First-principles data

Within r2SCAN with a full core hole, an O atom (neighbours Zn at 2.01 Å (which has 4 O), In at 2.11 Å (5 O), In at 2.20 Å (5 O), In at 2.32 Å (4 O); 3.29 Å from the defect) at an O vacancy (charge 0; the missing O was bonded to 3 In; nearest metals In at 1.4 Å, In at 2.1 Å, In at 2.4 Å, In at 3.3 Å and In at 3.3 Å) in a-InZnO (In:Zn = 2:1) (1 eV broadening, energies calibrated against the measured ZnO peak) (remark: not checked against measurements; a learned potential made the glass) is found to have a peak cross-section of the O K-edge absorption (1st of 2 peaks) of 0.87 Mb and a peak cross-section of the O K-edge absorption (2nd of 2 peaks) of 1.06 Mb. An O atom (neighbours Zn at 1.99 Å (which has 4 O), In at 2.10 Å (5 O), In at 2.20 Å (5 O), In at 2.38 Å (5 O); 3.97 Å from the defect) at an O vacancy (charge +2; the missing O was bonded to 4 In; nearest metals In at 2.2 Å, In at 2.2 Å, In at 2.4 Å, In at 2.4 Å and In at 3.0 Å) in a-InZnO (In:Zn = 5:1) (1 eV broadening, energies calibrated against the measured ZnO peak) was studied in r2SCAN with half a core hole (remark: not checked against measurements; a learned potential made the glass), where its peak cross-section of the O K-edge absorption (1st of 2 peaks) equals 1.21 Mb and its peak cross-section of the O K-edge absorption (2nd of 2 peaks) equals 0.91 Mb. The band of the Si-O stretch of OH bonded to Hf and Si (one mode per cell) at the reacting site before the step O-HfI3* + H2O → O-HfI2(OH)* + HI (earlier: HfI4 binds at O-H and loses I as HI) on low-cristobalite SiO2(101) (single-silanol coverage: 4.9 nm⁻²) (simulation cell of 1.6 nm²) was studied in DFT (PBEsol) (remark: not checked against measurements; less sure, as it couples to atoms that were held), where its infrared intensity (per cell, field normal to the surface) equals 38 km/mol. Within HSE06 ΔSCF on r2SCAN+rVV10 geometries, a surface O atom (bonded to Ga, and to Hf of the adsorbate; 0.1 Å below the adsorbate-free surface's top heavy atom) beside reacted HfCp(NMe2)3 (turned into C11H25HfN3 (with H2 from the slab, on O)) on hydroxylated β-Ga2O3(010), with 5.8 terminal OH and 5.8 bridging OH per nm² (coverage 0.73 per nm²) (remark: its lab check passed, but had no case like this; other products may be lower) is found to have a core-level O 1s binding energy (from the vacuum level of the adsorbate-free surface, calibrated to one measured line) of 535.04 eV and a core-level O 1s binding-energy shift (relative to the substrate's own line) of -0.72 eV. *AlH(CH3)2 decomposition to *AlH(CH3) + *CH3 over the Al-terminated (100) facet of RuAl already covered by 22.3 Ru adatoms per nm² (A = 1.07 nm²) was studied in rev-vdW-DF2 (remark: this method missed its lab check on clean surfaces' barriers; a bond is so stretched that an adsorbate may be little more than its pieces; the program warned about an electronic state; the surface itself rearranges; the layer rearranges into a lower form than its reference; the layer has a lower arrangement that the search missed; the layer is metastable; further bonds break past the saddle), where its reverse activation barrier from the separately adsorbed products equals 0.67 eV. Na migration by the vacancy mechanism in Ni2Si [Pnma] (on Ni's site, paired with a vacancy of Ni, axes b < a < c, rich limits set by the pure elements or spontaneous vacancies, ignoring other compounds) was studied in PBEsol on r2SCAN geometries (remark: the same calculation in r2SCAN missed its lab check; diffusion in real samples may be far faster), where its activation energy of diffusion with equilibrium vacancies (Ni-rich) equals 2.52 eV and its activation energy of diffusion with equilibrium vacancies (Si-rich) equals 1.58 eV. Within hybrid DFT (HSE06), interstitial H near the interface of amorphous ZrO2 on amorphous Al2O3 (1.6 Å into the amorphous ZrO2 from interface 2, bonded to 1 O at charge +1, bonded to 2 Zr at charge -1) (remark: one site in one model; the H stays a proton, with its electrons on the stack's own atoms) is found to have a net spin moment (charge state 0) of 1 μB, a length of the H atom's shortest bond, to O (charge state 0) of 0.982 Å, an intrinsic atomic orbital (IAO) charge of the H atom (charge state 0) of 0.36 e and a largest Hirshfeld spin of one atom, on Zr (charge state 0) of 0.38 μB. An O atom (bonded to 4 In; 2.37 Å from the defect) at interstitial H (charge +1; as a hydroxyl; nearest metals In at 2.5 Å, Ga at 2.6 Å, In at 2.6 Å, Ga at 2.8 Å and In at 2.8 Å) in amorphous In-Ga oxide (In:Ga = 2:1) was studied in DFT (r2SCAN) (remark: not checked against measurements; a learned potential made the glass; without the cell's charged background, about 0.2 eV higher per unit of positive charge; with the core hole its sign may differ), where its initial-state O 1s binding-energy shift (relative to its element's mean in the defect-free film) equals 0.12 eV and its initial-state O 1s binding-energy shift (relative to the same atom without the defect) equals 0.07 eV. Within RPBE ΔSCF on r2SCAN+rVV10 geometries, an Al atom (in C2H6Al; bonded to 2 C, and to 3 Ir of the surface) of the adsorbed product of the step AlHMe2 → AlMe2* + H* on bare Ir(111) (coverage 0.98 per nm²) (remark: not checked against measurements; the product may have lower forms) is found to have a core-level Al 2p3/2 binding-energy shift (relative to Al bonded to H and 2 C in gaseous AlHMe2, after adding the adsorbate-free surface's work function) of -1.78 eV. a single Zn adatom on Si(111), with one Cl on each top Si atom was studied in rev-vdW-DF2 (remark: the same calculation in r2SCAN+rVV10 missed its lab check on barriers; a barrier under about 0.01 eV isn't resolved), where its hopping diffusion barrier in the easiest direction equals 0.007 eV. diffusion of the interstitial C in bulk Al3Sc was studied in RPBE+D4 (remark: the same calculation in r2SCAN missed its lab check), where its migration barrier equals 1.86 eV. Within ωB97M-V/SMD//B3LYP-D4, the aqueous oxidation of the Ge-H bond of GeH(SiH3)2-H (a cluster model of SiGe) by H2O2 with HCl (3 further explicit waters, etchant at 1 mol/L, its parts already together, one-step oxidation) (remark: this method missed its lab check; B3LYP-D4 and ωB97M-V disagree, so the saddle may be misplaced; ωB97M-V's barriers for Ge and SiGe are far above those from measured etch rates) is found to have a gas-phase electronic part of the Gibbs energy barrier at 25 °C of 73.0 kJ/mol, a continuum solvation part of the Gibbs energy barrier at 25 °C of 16.0 kJ/mol, a zero-point part of the Gibbs energy barrier at 25 °C of -6.4 kJ/mol, a thermal enthalpy part of the Gibbs energy barrier at 25 °C of 3.3 kJ/mol and an entropic (-TΔS) part of the Gibbs energy barrier at 25 °C of 43.8 kJ/mol. The reaction Ge-Se + HBr → Ge-Br + H-Se of one molecule with one Ge-Se bond in amorphous phase of GeSe2 (minimum over the sampled bonds of this type) was studied in rev-vdW-DF2 on r2SCAN+rVV10 geometries (remark: the same calculation in r2SCAN+rVV10 missed its lab check on reaction energies; a learned potential made the glass), where its reaction energy (from the free gas and the empty glass, negative if favourable) equals -0.20 eV. Migration of the N_O–v_O pair in zircon-type ZrSiO4 (path: the lowest for long-range travel, charge -1) was studied in DFT (PBEsol) (remark: a rival form or path lies close; not checked against measurements), where its migration volume (positive if pressure raises the barrier) equals 8.0 Å³, its slope of the migration barrier with tensile biaxial strain in the (001) plane equals -76 meV/%, its slope of the migration barrier with tensile strain under uniaxial stress along [100] (minimum over orientations) equals -44 meV/% and its slope of the migration barrier with tensile strain under uniaxial stress along [100] (maximum over orientations) equals -28 meV/%. An O atom (bonded to 1 In and 2 Ga; 1.78 Å from the defect) at interstitial H (charge -1; as a hydroxyl; nearest metals Ga at 2.6 Å, Ga at 2.7 Å, In at 2.7 Å, In at 2.8 Å and In at 3.2 Å) in amorphous In-Ga-Zn oxide (In:Ga:Zn = 3:1:1) was studied in DFT (r2SCAN) (remark: not checked against measurements; a learned potential made the glass; metals trap two of the electrons, and in HSE06 such forms are almost never as stable as charge +1; without the cell's charged background, about 0.2 eV higher per unit of positive charge; with the core hole its sign may differ), where its initial-state O 1s binding-energy shift (relative to its element's mean in the defect-free film) equals -0.12 eV and its initial-state O 1s binding-energy shift (relative to the same atom without the defect) equals 0.22 eV. the reaction TiCpNCl3* → TiCpCl3* + N* on N/Ti-terminated TiN(100) was studied in harmonic transition-state theory on r2SCAN+rVV10//rev-vdW-DF2 (remark: the same calculation in rev-vdW-DF2 missed its lab check on barriers; no saddle was found on the path), where its log10 of the forward rate constant in s⁻¹ (200 °C) equals -15.6, its log10 of the forward rate constant in s⁻¹ (300 °C) equals -10.5 and its log10 of the forward rate constant in s⁻¹ (400 °C) equals -6.9. A C atom (bonded to 3 H and Ga; one of 2 alike) of intact adsorbed GaMe3 on pristine cobalt (0001) substrate (adsorption density 1.19 nm⁻²) was studied in PBEsol ΔSCF on r2SCAN+rVV10 geometries (remark: not checked against measurements; at best metastable, as a reacted form is lower), where its core-level C 1s binding-energy shift (relative to C bonded to 3 H and Ga in gaseous GaMe3, after adding the adsorbate-free surface's work function) equals -1.65 eV. A lutetium substitutional on hafnium next to a lutetium substitutional on hafnium (LuHf–LuHf) in monoclinic hafnium(IV) oxide (total magnetic moment 0 μB for q = 0 and 1 μB for q = -1, metastable configuration at q = -1) was studied in hybrid DFT (HSE06) (remark: one charge is never the lowest (negative U); one vibration describes it poorly; from an extrapolated curve; such values missed their lab check), where its Huang Rhys factor (charge 0, from the geometry of charge -1) equals 45. Within harmonic transition-state theory on r2SCAN+rVV10//rev-vdW-DF2, the reaction iPr-amd* → CH3CH(CH3)NC(CH3)N* + CH3CHCH3* on Al/Cu-terminated θ-CuAl2(101) (iPr-amd: N,N'-diisopropylacetamidinate) (remark: the same calculation in rev-vdW-DF2 missed its lab check on barriers) is found to have a log10 of the forward rate constant in s⁻¹ (200 °C) of -3.8, a log10 of the forward rate constant in s⁻¹ (300 °C) of -0.7, a log10 of the forward rate constant in s⁻¹ (400 °C) of 1.5 and a log10 of the backward rate constant in s⁻¹ (300 °C, per site at unit coverages) of -8.1. Within rev-vdW-DF2, the reaction Rh(acac)(cod)* → Rh(CH3C(O)CHC(CH2)O)(cod)* + H* on Rh(111) precovered with 5.7 CO per nm² (1.57 nm² cell, acac: acetylacetonate, cod: 1,5-cyclooctadiene) (remark: this method missed its lab check on clean surfaces' barriers) is found to have an activation barrier from the adsorbed reactant of 0.45 eV and an energy of the transition state less that on the clean surface, both relative to the gas of -0.16 eV. Within DFT (r2SCAN), Y on Al's site next to a vacancy of O in α-Al2O3 [R-3c] (net spin 1 μB at charge -1 and 0 μB at charge -2) (remark: the spin is unsure; this method missed its lab check) is found to have a transition level above valence band (-1/-2) of 7.13 eV and a transition level below conduction band (-1/-2) of 0.02 eV. Within DFT (r2SCAN), a missing carbon atom next to a magnesium substitutional on silicon (VC–MgSi) in 4H-carborundum (4H phase, q = -2, C and Si lattice sites with 4 C–Si distances of 1.88–1.90 Å and 4 Si–C distances of 1.88–1.89 Å, respectively) (remark: the vacancy's electrons may be shared out unevenly) is found to have a Bader charge of Si (one atom 2.2 Å from the defect's centre) of 1.88 e, a Bader charge of Si (one atom 2.3 Å from the defect's centre, the lower in value of 2 sorts there) of 1.56 e, a Bader charge of Si (one atom 2.3 Å from the defect's centre, the higher in value of 2 sorts there) of 1.87 e, a Bader charge of C (mean over 3 atoms 2.6 Å from the defect's centre) of -2.74 e, a Bader charge of C (one atom 3.0 Å from the defect's centre) of -2.75 e and a Bader charge of C (mean over 2 atoms 3.1 Å from the defect's centre) of -2.64 e. A Ga atom (bonded to 5 O; 3.91 Å from the defect) at an O vacancy holding one H (charge -1; as H on metal; the missing O was bonded to 1 In and 3 Ga; nearest metals Ga at 1.7 Å, Ga at 1.9 Å, Ga at 2.2 Å, In at 2.5 Å and Ga at 3.4 Å) in a-InGaO (In:Ga = 1:2) was studied in DFT (r2SCAN) (remark: such values missed their lab check; a learned potential made the glass; it may ionize in a larger cell; metals trap two of the electrons, and in HSE06 such forms are almost never as stable as charge +1), where its quadrupole coupling C_Q of ⁷¹Ga equals 15.3 MHz and its field-gradient asymmetry η equals 0.80. Within HSE06 on r2SCAN geometries, an O atom (bonded to 1 Ga and 3 Zn; 3.84 Å from the defect) at an O vacancy with one H 4.2 Å away (charge -1; as H on metal; the missing O was bonded to 1 Ga and 3 Zn; the metals nearest to the vacant site are Zn at 1.4 Å, Zn at 1.4 Å, Zn at 1.6 Å, Zn at 3.4 Å and Zn at 3.4 Å) in amorphous In-Ga-Zn oxide (In:Ga:Zn = 1:3:6) (remark: such values missed their lab check; a learned potential made the glass; metals trap two of the electrons, and in HSE06 such forms are almost never as stable as charge +1) is found to have a quadrupole coupling C_Q of ¹⁷O of -3.10 MHz. Within HSE06-D3(BJ)//r2SCAN+rVV10, the reaction HfH* + F* + H2(g) → HfH2* + HF(g) at a top Hf atom (originally bonded to 6 F) on (-111) facet of HfF4 (cell area 1.78 nm²) (remark: not checked against measurements) is found to have a reaction energy of the ligand's uptake of 1.99 eV. Within RPBE, grain-boundary Be in bcc Mo, S3 (112)[1-10] symmetric tilt boundary (one segregated atom for every 0.73 nm² of boundary) (remark: only its sign in r2SCAN was checked against measurements) is found to have a Rice-Wang change in the work of separation per solute atom (negative if embrittling) (solute at its most stable site on either fracture surface) of -0.69 eV. The etch step (*GeCl)(*Si)2SiCl + HCl(g) → (*GeCl)(*Si)SiCl2 + *SiH (HCl breaking the Si-Si back bond) on chlorine-passivated Si0.5Ge0.5(100)-2×1 surface with a single Cl bonded to every dimer atom (target Si bound before the step to Cl at 2.05 Å, Ge at 2.47 Å and two Si neighbours at 2.34 and 2.36 Å, 2.36 Å bond severed, in-plane cell area 1.22 nm²) was studied in transition-state theory on HSE06-D3(BJ)//r2SCAN+rVV10 with a ωB97M-V cluster correction (remark: r2SCAN+rVV10 missed its lab check on barriers; one random arrangement of the alloy), where its log10 of the rate of crossing the barrier in s⁻¹ (from the gas at 1 Torr, per free site, 25 °C) equals -24.8, its log10 of the rate of crossing the barrier in s⁻¹ (from the gas at 1 Torr, per free site, 250 °C) equals -12.9, its log10 of the rate of crossing the barrier in s⁻¹ (from the gas at 1 Torr, per free site, 600 °C) equals -6.5 and its log10 of the rate constant of crossing the barrier in s⁻¹ (from the adsorbed state, 25 °C) equals -18.4. Within r2SCAN+rVV10, a single W atom adsorbed on a pseudomorphic Ag bilayer on Ru(0001) (remark: the adatom is metastable, as it's lower once it enters or rearranges the surface; the adatom is partly embedded, or the surface buckles under it; the added element's arrangement is assumed) is found to have a distance to the nearest Ag atom (at its lowest site) of 2.61 Å, a height above the clean surface's outermost atom (at its lowest site) of 2.00 Å and a magnitude of its Hirshfeld spin moment (at its lowest site) of 3.96 μB. A free-standing [100] NW (diameter 1.58 nm) of titanium trialuminide [I4/mmm] (D0₂₂ structure, 48 atoms per repeat, Al36Ti12) was studied in RPBE on rescaled r2SCAN geometries (remark: not checked against measurements), where its excess energy over the bulk crystal (0 K) equals 0.467 eV/atom and its excess energy per nominal surface area (0 K) equals 1.84 J/m². Within DFT (r2SCAN), Ce-doped orthorhombic Pbcn HfO2 with 12.5% of cation sites doped (-2% biaxial strain relative to the polar phase's (001) plane, lowest-energy orientation for this phase, one Hf28Ce4O64 SQS cell) (remark: not checked against measurements) is found to have an energy relative to the polar Pca21 film of -9.0 meV per formula unit. Within r2SCAN on HSE06 geometries, a hafnium substitutional on aluminum next to a carbon substitutional on nitrogen (HfAl–CN) in wurtzite aluminium nitride [P63mc] (charge -1, spin 1/2, about Cs symmetry, nucleus: C with 3 Al at 1.90 to 1.91 Å and 1 Hf at 2.05 Å, part of the defect, 2.05 Å from the atom with the most spin) (remark: rough, as it's sensitive to the k-mesh; in a test radical the isotropic part was over 25% off the all-electron value) is found to have an isotropic ¹³C hyperfine coupling a of 9.20 MHz and an axial ¹³C hyperfine coupling b (A∥ = a + 2b) of 1.19 MHz. Within rev-vdW-DF2, the SnSSe-on-SnS2 bilayer with the SnSSe layer ordered S-Sn-Se upward, in the intermediate stacking midway between AbC AbC and AbC BcA (stacking sequence read from the bottom up, capital letters denote anions, lattice-matched by strain) (remark: not checked against measurements) is found to have an electrostatic potential step (vacuum above minus below) of 328.0 mV.